Calculations on t-phase HfO2 (space group P42/nmc) with 6.25 cation% Al and 6.25 cation% Ta (Hf28Al2Ta2O64 SQS supercell, one configuration, matched to the polar phase's (001) plane at +2% biaxial strain, own lowest-energy orientation) with LDA (remark: the same calculation in r2SCAN+rVV10 missed its lab check; the tetragonal cell is distorted, and is tetragonal only on average) yield an average clamped static dielectric constant of 36.2, a static relative permittivity perpendicular to the film plane, strain held fixed, 4-fold axis lying in the plane of 37.6, a minimum principal static dielectric constant (clamped, constant strain) of 17.6, an ε2^S (static, ε1^S ≤ ε2^S ≤ ε3^S, principal values) of 35.7 and a highest principal static k value at fixed strain of 55.4.

With r2SCAN, we obtain for N_O in wurtzite ZnO (charge -1, C3v symmetry, local vibrational mode: the 2nd highest of 3, mainly a stretch of Zn-N) (remark: its lab check passed, but had no case like this) a harm. freq. of 627 cm⁻¹ and a localised-mode wavenumber in the harmonic approximation for ¹⁵N rather than ¹⁴N on the defect's N site of 610 cm⁻¹.

With transition-state theory on ωB97M-V//r2SCAN+rVV10, we obtain for bis(2,4-dimethylpentadienyl)ruthenium adsorbed on 2×1-reconstructed Si(100) with both atoms of each dimer terminated by one H apiece (surface cell area 1.18 nm², p = 10 Pa) (remark: not checked against measurements; crowded by its periodic images) a lg θeq for molecular adsorption at 250 °C, with no reactions considered of -7.3.

With transition-state theory on RPBE with r2SCAN+rVV10's prefactor, we obtain for a lone iridium adatom at an A step on Ir(111) whose edge has tantalum in every second site (remark: the same calculation in r2SCAN+rVV10 missed its lab check on barriers; the added element's arrangement is assumed) a per-path rate constant for adatom hopping on the terrace at 25 °C of 24000 s⁻¹, a per-path rate constant for adatom hopping on the terrace at 100 °C of 970000 s⁻¹, a per-path rate constant for adatom hopping on the terrace at 250 °C of 6.6e+07 s⁻¹ and a per-path rate constant for adatom hopping on the terrace at 400 °C of 6.8e+08 s⁻¹.